Simulation summary

Compound  Space group  Case  Method  Remark  Result
Ar impurity at the bcc Mo Σ7 (321)[-111] symmetric tilt GB  -  one solute atom per 0.93 nm²  r2SCAN  this method missed its lab check  segregation energy at the most stable site, relative to a substitutional site in bulk Mo (negative = favorable segregation) -2.19 eV
Zn2SnO4 (P4122) with 6.25% of the Zn sites occupied by Sb (1.5×10²¹ cm⁻³)  -  periodic array of neutral dopants, site beside 4 O, at the undoped r2SCAN lattice, site symmetry 2, no spin-orbit coupling  HSE06 on r2SCAN geometries  not checked against measurements  change in energy on doping of the lowest level arising from the conduction band edge splitting -2.175 eV; spectral weight of the lowest level of the split conduction band edge 32 %; E(2nd-lowest split CBM level, doped) − E_CBM(undoped) 0.377 eV; spectral weight carried by the second-lowest level arising from the conduction-band-edge splitting 66 %
MgZn3Se4  P-43m  vanadium-on-zinc substitution, an ordered alloy  HSE06  this method missed its lab check on levels  spectral width of the emission at T = 300 K (h⁺ capture, initial q = 0) 0.36 eV
bare Nb(110) surface  -  ordered monolayer of the amine C8H19N (R-NH2 → RNH2*, R = octyl), 5.21 molecules per nm², 2 per cell  BEEF-vdW on rev-vdW-DF2 geometries  this kind of calculation missed its lab check; such changes were mostly too negative  Φ_coated − Φ_uncoated -2.77 eV
non-crystalline Ga-Zn oxide of metal composition Ga:Zn = 1:5  -  O atom (bonded to 4 Zn; 2.93 Å from the defect) at an O vacancy (charge 0; the missing O was bonded to 4 Zn; nearest metals Zn at 1.3 Å, Zn at 1.7 Å, Zn at 1.8 Å, Zn at 2.9 Å and Zn at 3.5 Å)  r2SCAN  such values missed their lab check; a learned potential made the glass  NQCC C_Q for ¹⁷O 1.11 MHz; asymmetry parameter η of the electric field gradient tensor 0.18
gas-phase ligand exchange Cu(P(CH3)3)(acac) + Si2H6 → CuH(P(CH3)3) + CH3C(O)CHC(CH3)OSiH2SiH3  -  acac: acetylacetonate  ωB97X-D3(BJ)  -  length of the first reactant's copper–oxygen bond undergoing reaction 1.99 Å; Mayer bond order (MBO) of the reactive Cu–O bond in the first reactant 0.83; Hirshfeld partial charge on the Cu atom of the first reactant 0.29 e; Si–H bond length (reacting bond, second reactant) 1.49 Å; Mayer bond order of the reacting Si-H bond in the second reactant 0.95; Hirshfeld charge q(Si) at the reaction centre of the second reactant 0.2 e
PtAl2  Fm-3m  fluorite-type structure, under a constant hydrostatic tension of 2 GPa, in tension along [111], other stresses relaxed, stress and strain counted from the hydrostatic state  r2SCAN  -  lateral strain ε_lat parallel to [1-10] at 1% axial extension -0.3 %; lateral strain ε_lat parallel to [1-10] at 2.5% axial extension -0.8 %; lateral strain ε_lat parallel to [1-10] at 5% axial extension -1.7 %; lateral strain ε_lat parallel to [1-10] at 7.5% axial extension -2.5 %; lateral strain ε_lat parallel to [1-10] at 10% axial extension -3.3 %; lateral strain ε_lat parallel to [1-10] at 12.5% axial extension -4.2 %
Si4O5N2/Si(001) interface  -  Si atom (bonded to 1 N at 1.80 Å and 3 Si at 2.29 to 2.45 Å; 1.0 Å from the defect's centre; 1.3 Å into the amorphous Si4O5N2 from the interface) at an N vacancy (charge -1; 1.6 Å into the amorphous Si4O5N2 from the interface) in a stack  r2SCAN ΔSCF on HSE06 geometries  atoms' shifts narrowly missed their lab check; one small model of the interface; the frozen core made Si's shifts 12% too large in test molecules; not converged with the cell's size  change in the same atom's Si 2p binding energy on introducing the defect -2.16 eV
c-boron nitride  -  germanium diffusing interstitially, path: the lowest for long-range travel, charge 0  r2SCAN  not checked against measurements  lowest principal value of the elastic dipole difference, saddle point minus orientation-averaged ground state (positive = expansive) -14.8 eV; intermediate principal component of the activation elastic dipole, saddle point minus orientation-averaged ground state (positive if it expands the crystal) -0.8 eV; maximum eigenvalue of the elastic dipole difference P_saddle − ⟨P_gs⟩, with ⟨ ⟩ the average over orientations (positive = expansive) 13.4 eV
hydroxylated α-Al2O3(0001), with 15.3 bridging OH per nm²  -  band of the antisymmetric Ru-C stretch of C bonded to O and Ru (mixed with the skeletal bend at C bonded to three C and Ru; the higher in wavenumber of 2 such; one mode per cell) at the reacting site after the step Ru(dmbd)(CO)3 → Ru(dmbd)(CO)2* + CO (dmbd = 2,3-dimethylbutadiene), 1.4 nm² cell  PBEsol  the product may have lower forms  bond length averaged over the stretching bonds 1.869 Å
Se-doped 4H-SiC (P6₃mc, 1.3×10²¹ cm⁻³, 2.78% of C sites substituted)  -  periodic array of neutral dopants, site beside 4 Si (hexagonal), at the undoped r2SCAN lattice, site symmetry m, no spin-orbit coupling  TASK on r2SCAN geometries  not checked against measurements  theoretical undoped host band gap 2.955 eV
Ga dangling bond with two As and one O back-bond near the Al2O3/Ga-terminated GaAs(001) interface  -  0.8 Å into the GaAs from interface 1, the upper cation-terminated (001) face of GaAs against Al2O3, total charge 0, reaction: among the atoms of Ga• + HF, a step that breaks As-Ga, Al-O and F-H and forms Al-F  HSE06 + transition-state theory with a kT/h prefactor  one path at one site in one model; a more direct path may be much lower; an end point may not be fully relaxed; not checked against measurements  log10 of the reverse-reaction rate per second with zero-point vibrational energy correction, 125 °C 1.1; log10 of the reverse-reaction rate per second with zero-point vibrational energy correction, 400 °C 6.2
clean NiSi(010) slab (Miller indices referred to the Pnma cell with b shortest)  -  F atom (bonded to Ta; F-Ta 1.84 Å) of intact adsorbed TaF5, coverage 0.89 per nm²  r2SCAN on r2SCAN+rVV10 geometries  the thin slab distorts; the surface is metastable, as it has a lower form; partly dissociated, with a bond stretched by over 18%; at best metastable, as a reacted form is lower  ground-state q_Bader(F) -0.62 e; atoms-in-molecules (AIM) charge on F with the core vacancy present and its charge counted 0.03 e; gain in QTAIM electron population of the adsorbate due to the core hole (exaggerates the charge transfer) 0.67
amorphous InGaZnO_x (In/Ga/Zn molar ratio 2/3/1)  -  Zn atom (neighbours O at 1.96, 2.03, 2.03 and 2.09 Å; nearest metal Zn at 2.71 Å; 3.99 Å from the defect) at an O vacancy (charge +2; the missing O was bonded to 1 In and 2 Ga; nearest metals In at 2.0 Å, Ga at 2.3 Å, Ga at 2.5 Å, Ga at 3.5 Å and Ga at 3.7 Å)  HSE06 ΔSCF on r2SCAN geometries  not checked against measurements; a learned potential made the glass; includes a lasting rearrangement of the glass; without the cell's charged background, about 0.2 eV higher per unit of positive charge  ΔBE(Zn 2p) relative to the Zn mean in the defect-free film 0.96 eV
amorphous In-Ga-Zn oxide (In:Ga:Zn = 2:1:2)  -  Zn atom (bonded to 4 O; 2.88 Å from the defect) at interstitial H (charge +1; as a hydroxyl; nearest metals Zn at 2.5 Å, In at 2.6 Å, In at 2.7 Å, Zn at 2.9 Å and In at 3.1 Å)  LAK on r2SCAN geometries  such values missed their lab check; a learned potential made the glass; the sign means little, as η is near 1  QCC C_Q for Zn-67 15.5 MHz
a-Ta2O5 functionalized with OH at 4.7 groups/nm²  -  C atom (in C3H7AlO; bonded to H, O and 2 C) of the adsorbed product of the step O-H* + O-AlMe(OiPr)* → (O)2Al(OiPr)* + CH4 (earlier: AlMe2(OiPr) monomer binds at O-H and loses Me as CH4), coverage 0.79 per nm²  r2SCAN ΔSCF on r2SCAN+rVV10 geometries  its lab check passed, but had no case like this; one small patch, and a learned potential made the glass; the surface is metastable, as it has a lower form; the product may have lower forms  C 1s core-level binding energy (CLBE, from the surface's pre-adsorption vacuum level, aligned to one measured peak) 291.15 eV
H interstitial in amorphous In-Ga-Zn-O (In:Ga:Zn = 2:1:1)  -  171-atom sample no. 3  HISS + transition-state theory with r2SCAN prefactors  a learned potential made the glass; the activation energy is too high, to judge by measurements  log10(D [cm²/s]) (q = +1, T = 100 °C) -20.4; log10(D [cm²/s]) (q = +1, T = 200 °C) -16.0; log10(D [cm²/s]) (q = +1, T = 300 °C) -13.1; log10(D [cm²/s]) (q = +1, T = 400 °C) -11.2
wurtzite aluminium nitride  P63mc  nitrogen vacancy adjacent to a scandium-on-aluminum substitution, charge 0, spin 1/2, about Cs symmetry, nucleus: Al with 4 N at 1.86 to 1.90 Å, 3.26 Å from the atom with the most spin, mean of 2 alike  HSE06  -  local spin population from Voronoi analysis 0.002 electrons; l = 0 projected spin population in the atom's PAW sphere 0.001 electrons; net p-electron spin within the atom's projector augmented-wave sphere 0.001 electrons
non-crystalline Ga-Zn oxide of metal composition Ga:Zn = 5:1  -  O atom (bonded to 3 Ga; 3.67 Å from the defect) at interstitial H (charge -1; as a hydroxyl; nearest metals Ga at 2.5 Å, Ga at 2.5 Å, Ga at 2.5 Å, Zn at 2.6 Å and Ga at 3.2 Å)  HSE06 on r2SCAN geometries  such values missed their lab check; a learned potential made the glass; metals trap two of the electrons  NQCC C_Q for ¹⁷O 4.93 MHz
one Sc atom on free-standing monolayer 1T-PtS2 with one S vacancy in the upper face  -  at its deepest site  r2SCAN+rVV10  at its deepest site the atom has taken the place of one Pt, which it pushed off; a lower state that displaces an atom of the sheet isn't counted  height above the mid-plane of the sheet 0.66 Å; q_Bader(Sc) 1.79 e; Hirshfeld spin moment of Sc 0.01 μ_B; total spin moment of the cell 1 μ_B; minimum Sc–Pt distance 2.45 Å; minimum Sc–S distance 2.52 Å
adsorbate-free InAs(110)  -  etch step COF2(g) → COF (on 1 As) + F (on 1 In) (COF2 breaking its C-F bond), 1.57 nm² cell  rev-vdW-DF2//r2SCAN+rVV10  not checked against measurements; a higher saddle may lie on the way; the path starts from an adduct; the saddle covers only a later part of the step; the saddle covers only part of the step  reverse barrier 1.18 eV
H2O2 oxidation of the Si–H bond of the Si model cluster Si(SiH3)3–H in water  -  1 further explicit water, etchant at 1 mol/L, multistep oxidation  ωB97M-V/SMD//B3LYP-D4  this method missed its lab check; the change with temperature is unreliable  activation free energy at 80 °C (largest rise from the reactants or any earlier minimum) 166.9 kJ/mol; log10 of the reaction rate per bond in 1/s from the Eyring equation at 80 °C with 1 M etchant -11.8
the transition state of the gas-phase protolysis GeH2(OCH3)2 + CH3OH → GeH(OCH3)3 + H2  -  singlet path  ωB97X-D3(BJ)  -  absolute value of the imaginary frequency 1241 1/cm; additional inter-reactant Ge–H bond distance 2.01 Å; order of the additional germanium-hydrogen bond between the two reacting species from Mayer analysis 0.14; net charge of the first reactant fragment from Hirshfeld population analysis -0.06 e
antipolar Pbca-ZrO2 with 6.25% of the host cations replaced by neodymium and 1.56% of the oxygen sites left vacant to compensate  -  clamped to the polar phase's (111) plane at 0% biaxial strain, in its own lowest orientation, one quasi-random Zr30Nd2O63 cell  r2SCAN+rVV10  not checked against measurements; 4f levels left out  theoretical E_g (counting any defect levels) 3.90 eV